Calculated properties

We ran HSE06 on r2SCAN geometries on an O atom (bonded to 1 In and 2 Zn; 2.59 Å from the defect) at interstitial H (charge -1; as H on metal; nearest metals Zn at 1.7 Å, Zn at 1.7 Å, In at 2.8 Å, Ga at 3.0 Å and Zn at 3.4 Å) in amorphous indium gallium zinc oxide with an atomic ratio of In:Ga:Zn = 1:1:4 (remark: such values missed their lab check; a learned potential made the glass; usually not the lowest form at this charge) and found that its quadrupole coupling C_Q of ¹⁷O is 4.25 MHz.

We ran DFT (r2SCAN) on an O atom (bonded to 2 Ga and 1 Zn; 3.86 Å from the defect) at interstitial H (charge -1; as a hydroxyl; nearest metals Zn at 2.2 Å, Ga at 2.2 Å, Ga at 2.6 Å, Zn at 2.8 Å and In at 3.1 Å) in amorphous InGaZnO4 (remark: such values missed their lab check; a learned potential made the glass; metals trap two of the electrons, and in HSE06 such forms are almost never as stable as charge +1; includes a lasting rearrangement of the glass) and found that its quadrupole coupling C_Q of ¹⁷O is 4.74 MHz and its field-gradient asymmetry η is 0.44.

When an O atom (bonded to 3 In; 2.95 Å from the defect) at an O vacancy (charge 0; the missing O was bonded to 3 In; nearest metals In at 1.5 Å, In at 2.0 Å, In at 2.3 Å, In at 3.4 Å and In at 3.6 Å) in amorphous In2O3 is calculated with LAK on r2SCAN geometries (remark: such values missed their lab check; a learned potential made the glass; it may ionize in a larger cell), the quadrupole coupling C_Q of ¹⁷O is 4.70 MHz.

We ran LAK on r2SCAN geometries on an O atom (bonded to 1 In, 1 Ga and 2 Zn; 3.56 Å from the defect) at an O vacancy (charge +2; the missing O was bonded to 2 Ga and 1 Zn; nearest metals Ga at 1.8 Å, Zn at 2.0 Å, Ga at 2.7 Å, Zn at 3.0 Å and Zn at 3.5 Å) in amorphous indium gallium zinc oxide with an atomic ratio of In:Ga:Zn = 1:3:6 (remark: such values missed their lab check; a learned potential made the glass; includes a lasting rearrangement of the glass) and found that its quadrupole coupling C_Q of ¹⁷O is 2.48 MHz.

When an O atom (bonded to 3 Ga; 2.24 Å from the defect) at an O vacancy holding two H (charge 0; as two H on metals; the missing O was bonded to 3 Ga; nearest metals Ga at 1.7 Å, Ga at 1.9 Å, Ga at 2.1 Å, Ga at 2.9 Å and Ga at 3.2 Å) in amorphous Ga2O3 is calculated with LAK on r2SCAN geometries (remark: such values missed their lab check; a learned potential made the glass), the quadrupole coupling C_Q of ¹⁷O is 6.28 MHz.

We ran LAK on r2SCAN geometries on an O atom (bonded to 4 In; 3.58 Å from the defect) at an O vacancy (charge 0; the missing O was bonded to 1 In, 1 Ga and 1 Zn; nearest metals Ga at 1.5 Å, Zn at 1.6 Å, In at 2.1 Å, In at 3.2 Å and In at 3.4 Å) in amorphous indium gallium zinc oxide with an atomic ratio of In:Ga:Zn = 4:2:3 (remark: such values missed their lab check; a learned potential made the glass) and found that its quadrupole coupling C_Q of ¹⁷O is 1.71 MHz.

When an O atom (bonded to 4 In; 3.84 Å from the defect) at an O vacancy holding one H (charge +1; as H on metal; the missing O was bonded to 4 In; nearest metals In at 2.2 Å, In at 2.3 Å, In at 2.5 Å, In at 2.7 Å and Zn at 2.9 Å) in a-InZnO (In:Zn = 5:1) is calculated with DFT (r2SCAN) (remark: such values missed their lab check; a learned potential made the glass), the quadrupole coupling C_Q of ¹⁷O is 2.30 MHz and the field-gradient asymmetry η is 0.55.

When an O atom (bonded to 4 In; 3.34 Å from the defect) at interstitial H (charge -1; as a hydroxyl; nearest metals In at 2.7 Å, In at 2.7 Å, In at 2.9 Å, In at 3.0 Å and Ga at 3.0 Å) in amorphous indium gallium zinc oxide with an atomic ratio of In:Ga:Zn = 3:1:1 is calculated with DFT (r2SCAN) (remark: such values missed their lab check; a learned potential made the glass; metals trap two of the electrons, and in HSE06 such forms are almost never as stable as charge +1), the quadrupole coupling C_Q of ¹⁷O is -1.82 MHz and the field-gradient asymmetry η is 0.13.

We ran HSE06 on r2SCAN geometries on an O atom (bonded to 3 In and 1 Zn; 3.03 Å from the defect) at an O vacancy (charge 0; the missing O was bonded to 1 Ga and 2 Zn; nearest metals Ga at 1.5 Å, Zn at 1.6 Å, Zn at 1.7 Å, Zn at 3.2 Å and Ga at 3.3 Å) in amorphous indium gallium zinc oxide with an atomic ratio of In:Ga:Zn = 1:1:2 (remark: such values missed their lab check; a learned potential made the glass; the sign means little, as η is near 1) and found that its quadrupole coupling C_Q of ¹⁷O is -3.48 MHz.

When an O atom (bonded to 1 In and 2 Ga at 1.85 to 2.19 Å) in amorphous indium gallium zinc oxide with an atomic ratio of In:Ga:Zn = 1:2:1 (quenched, defect-free, sample ID 2) is calculated with HSE06 on r2SCAN geometries (remark: such values missed their lab check; a learned potential made the glass), the quadrupole coupling C_Q of ¹⁷O is 4.72 MHz.

We ran r2SCAN with semicore states on an O atom (bonded to 3 In and 1 Ga at 1.94 to 2.29 Å) in amorphous indium gallium zinc oxide with an atomic ratio of In:Ga:Zn = 2:2:1 (quenched, defect-free, sample ID 3) (remark: such values missed their lab check; a learned potential made the glass; the sign means little, as η is near 1) and found that its quadrupole coupling C_Q of ¹⁷O is 1.86 MHz.

We ran HSE06 on r2SCAN geometries on an O atom (bonded to 3 In and 1 Zn; 3.06 Å from the defect) at an O vacancy (charge 0; the missing O was bonded to 3 In; nearest metals In at 2.0 Å, Zn at 2.2 Å, In at 2.4 Å, In at 2.5 Å and In at 2.9 Å) in amorphous indium gallium zinc oxide with an atomic ratio of In:Ga:Zn = 5:1:3 (remark: such values missed their lab check; a learned potential made the glass; the structure isn't a minimum in HSE06; it may ionize in a larger cell) and found that its quadrupole coupling C_Q of ¹⁷O is 2.83 MHz.

We ran LAK on r2SCAN geometries on an O atom (bonded to 2 In and 2 Zn; 3.66 Å from the defect) at interstitial H (charge +1; as a hydroxyl; nearest metals Zn at 2.4 Å, Zn at 2.6 Å, Zn at 2.6 Å, Zn at 2.6 Å and Zn at 2.7 Å) in a-InZnO (In:Zn = 1:2) (remark: such values missed their lab check; a learned potential made the glass; the structure isn't a minimum in HSE06) and found that its quadrupole coupling C_Q of ¹⁷O is 1.12 MHz.

When an O atom (bonded to 2 In and 2 Zn; 2.80 Å from the defect) at interstitial H (charge -1; as a hydroxyl; nearest metals Zn at 2.3 Å, Zn at 2.3 Å, Zn at 2.4 Å, Zn at 2.5 Å and Zn at 2.7 Å) in a-InZnO (In:Zn = 1:3) is calculated with LAK on r2SCAN geometries (remark: such values missed their lab check; a learned potential made the glass; it may ionize in a larger cell; metals trap two of the electrons, and in HSE06 such forms are almost never as stable as charge +1; includes a lasting rearrangement of the glass), the quadrupole coupling C_Q of ¹⁷O is -1.10 MHz.

We ran HSE06 on r2SCAN geometries on an O atom (bonded to 2 In and 1 Zn; 3.02 Å from the defect) at interstitial H (charge -1; as H on metal; nearest metals Zn at 1.6 Å, In at 2.1 Å, Zn at 2.5 Å, Ga at 2.5 Å and Zn at 3.2 Å) in amorphous indium gallium zinc oxide with an atomic ratio of In:Ga:Zn = 2:1:2 (remark: such values missed their lab check; a learned potential made the glass; usually not the lowest form at this charge; includes a lasting rearrangement of the glass) and found that its quadrupole coupling C_Q of ¹⁷O is 4.29 MHz.

When an O atom (bonded to 3 In and 1 Zn at 2.12 to 2.19 Å) in amorphous indium gallium zinc oxide with an atomic ratio of In:Ga:Zn = 5:1:6 (quenched, defect-free, sample ID 2) is calculated with r2SCAN with semicore states (remark: such values missed their lab check; a learned potential made the glass; the sign means little, as η is near 1), the quadrupole coupling C_Q of ¹⁷O is -3.43 MHz.

We ran DFT (r2SCAN) on an O atom (bonded to 4 In at 2.11 to 2.30 Å) (the higher in coupling of 2 such) in amorphous indium gallium zinc oxide with an atomic ratio of In:Ga:Zn = 10:1:1 (quenched, defect-free, sample ID 3) (remark: such values missed their lab check; a learned potential made the glass) and found that its quadrupole coupling C_Q of ¹⁷O is 2.23 MHz and its field-gradient asymmetry η is 0.85.

We ran DFT (r2SCAN) on an O atom (bonded to 3 In; 3.23 Å from the defect) at an O vacancy holding one H (charge -1; as H on metal; the missing O was bonded to 3 In and 1 Ga; nearest metals In at 1.7 Å, Ga at 2.2 Å, In at 2.2 Å, Ga at 2.5 Å and Ga at 3.5 Å) in a-InGaO (In:Ga = 2:1) (remark: such values missed their lab check; a learned potential made the glass; metals trap two of the electrons, and in HSE06 such forms are almost never as stable as charge +1) and found that its quadrupole coupling C_Q of ¹⁷O is 5.00 MHz and its field-gradient asymmetry η is 0.38.

We ran DFT (r2SCAN) on an O atom (bonded to 1 In and 2 Ga; 3.28 Å from the defect) at interstitial H (charge -1; as a hydroxyl; nearest metals In at 2.6 Å, In at 2.6 Å, In at 2.7 Å, Ga at 2.8 Å and Ga at 2.9 Å) in amorphous In-Ga oxide (In:Ga = 3:1) (remark: such values missed their lab check; a learned potential made the glass; it may ionize in a larger cell; metals trap two of the electrons, and in HSE06 such forms are almost never as stable as charge +1) and found that its quadrupole coupling C_Q of ¹⁷O is 5.71 MHz and its field-gradient asymmetry η is 0.45.

We ran r2SCAN with semicore states on an O atom (bonded to 1 In and 2 Ga at 1.86 to 2.21 Å) in amorphous In-Ga-Zn oxide (In:Ga:Zn = 2:3:1) (defect-free, quenched sample 2) (remark: such values missed their lab check; a learned potential made the glass) and found that its quadrupole coupling C_Q of ¹⁷O is 4.91 MHz.

We ran r2SCAN with semicore states on an O atom (bonded to 2 In and 1 Ga at 1.85 to 2.12 Å) in amorphous In-Ga-Zn oxide (In:Ga:Zn = 4:1:1) (defect-free, quenched sample 3) (remark: such values missed their lab check; a learned potential made the glass) and found that its quadrupole coupling C_Q of ¹⁷O is 5.27 MHz.

We ran DFT (r2SCAN) on an O atom (bonded to 1 In, 1 Ga and 1 Zn at 1.80 to 2.20 Å) in amorphous In-Ga-Zn oxide (In:Ga:Zn = 1:4:1) (defect-free, quenched sample 2) (remark: such values missed their lab check; a learned potential made the glass) and found that its quadrupole coupling C_Q of ¹⁷O is 5.31 MHz and its field-gradient asymmetry η is 0.58.

When an O atom (bonded to 1 Ga and 2 Zn at 1.83 to 1.97 Å) in a-GaZnO (Ga:Zn = 1:2) (quenched, defect-free, sample ID 1) is calculated with HSE06 on r2SCAN geometries (remark: such values missed their lab check; a learned potential made the glass), the quadrupole coupling C_Q of ¹⁷O is 3.90 MHz.

When an O atom (neighbours Ga at 1.84 Å (which has 4 O), Zn at 1.92 Å (4 O), Zn at 2.10 Å (4 O), Zn at 2.21 Å (4 O); 2.52 Å from the defect) at interstitial H (charge -1; as H on metal; nearest metals Zn at 1.7 Å, Zn at 1.8 Å, Ga at 2.5 Å, Zn at 3.1 Å and Ga at 3.3 Å) in a-GaZnO (Ga:Zn = 1:1) is calculated with DFT (r2SCAN) (remark: such values missed their lab check; a learned potential made the glass; usually not the lowest form at this charge), the quadrupole coupling C_Q of ¹⁷O is -4.23 MHz and the field-gradient asymmetry η is 0.26.

We ran LAK on r2SCAN geometries on an O atom (bonded to 1 In and 2 Ga; 2.72 Å from the defect) at an O vacancy holding two H (charge +2; as one H on metal and a hydroxyl; the missing O was bonded to 4 Ga; nearest metals Ga at 1.8 Å, Ga at 2.0 Å, Ga at 2.2 Å, Ga at 2.2 Å and Ga at 3.3 Å) in a-InGaO (In:Ga = 1:2) (remark: such values missed their lab check; a learned potential made the glass) and found that its quadrupole coupling C_Q of ¹⁷O is 4.55 MHz.

We ran HSE06 on r2SCAN geometries on an O atom (bonded to 2 In and 2 Zn at 1.96 to 2.23 Å) in amorphous In-Zn oxide (In:Zn = 1:1) (defect-free, quenched sample 3) (remark: such values missed their lab check; a learned potential made the glass) and found that its quadrupole coupling C_Q of ¹⁷O is 1.93 MHz.

We ran LAK on r2SCAN geometries on an O atom (bonded to 2 In and 1 Ga; 2.78 Å from the defect) at interstitial H (charge -1; as a hydroxyl; nearest metals In at 2.8 Å, In at 2.8 Å, In at 2.9 Å, In at 3.0 Å and In at 3.1 Å) in amorphous indium gallium zinc oxide with an atomic ratio of In:Ga:Zn = 2:1:1 (remark: such values missed their lab check; a learned potential made the glass; it may ionize in a larger cell; metals trap two of the electrons, and in HSE06 such forms are almost never as stable as charge +1; includes a lasting rearrangement of the glass) and found that its quadrupole coupling C_Q of ¹⁷O is 4.98 MHz.

We ran LAK on r2SCAN geometries on an O atom (bonded to 1 In and 2 Ga; 3.19 Å from the defect) at an O vacancy (charge +2; the missing O was bonded to 2 In and 1 Ga; nearest metals In at 2.0 Å, In at 2.4 Å, Ga at 2.6 Å, Ga at 3.0 Å and Ga at 3.4 Å) in amorphous In-Ga-Zn oxide (In:Ga:Zn = 3:2:1) (remark: such values missed their lab check; a learned potential made the glass) and found that its quadrupole coupling C_Q of ¹⁷O is 5.30 MHz.

When an O atom (bonded to 2 In and 2 Zn at 1.94 to 2.18 Å) in amorphous In-Ga-Zn oxide (In:Ga:Zn = 3:1:2) (defect-free, quenched sample 1) is calculated with LAK on r2SCAN geometries (remark: such values missed their lab check; a learned potential made the glass), the quadrupole coupling C_Q of ¹⁷O is 2.04 MHz.

We ran HSE06 on r2SCAN geometries on an O atom (bonded to 3 Ga; 2.71 Å from the defect) at interstitial H (charge -1; as a hydroxyl; nearest metals Ga at 2.4 Å, Ga at 2.4 Å, In at 2.5 Å, In at 2.6 Å and Ga at 3.0 Å) in a-InGaO (In:Ga = 1:5) (remark: such values missed their lab check; a learned potential made the glass; metals trap two of the electrons, and in HSE06 such forms are almost never as stable as charge +1) and found that its quadrupole coupling C_Q of ¹⁷O is 5.60 MHz.